| Formula | System | Method | Remark | Molecular adsorption energy (negative if bound) [eV] |
|---|---|---|---|---|
| amorphous SiO2 film surface with an areal OH density of 4.1/nm² | MoF6 adsorbed on a full inhibitor layer of (dimethylamino)trimethylsilane (bound by SiMe3(NMe2) + H* → SiC3H9* + C2H7N; 2.8 per nm²), less one molecule per cell,, 1.45 nm² supercell | optB88-vdW//r2SCAN+rVV10 | not checked against measurements; one patch of a glass that a learned potential made; the slab has a lower form | -0.52 |
| β-Si3N4(0001) with 6.0 OH and 6.0 NH per nm² | MoO2Cl2 adsorbed on a full inhibitor layer of (dimethylamino)trimethylsilane (bound by SiMe3(NMe2) + H* → SiC3H9* + C2H7N; 2.0 per nm²), 1.50 nm² cell | rev-vdW-DF2//r2SCAN+rVV10 | not checked against measurements; the slab has a lower form | -0.29 |
| W(110) (clean surface) | tricarbonyl(trimethylenemethane)ruthenium adsorbed, 1.13 nm² supercell | optB88-vdW//r2SCAN+rVV10 | not checked against measurements; the adsorbed molecule has a nearly broken bond | -4.94 |
| Ru(0001) (clean surface) | (dimethylamino)dimethyl(3,3,3-trifluoropropyl)silane adsorbed, 1.01 nm² supercell | optB88-vdW//r2SCAN+rVV10 | not checked against measurements | -1.36 |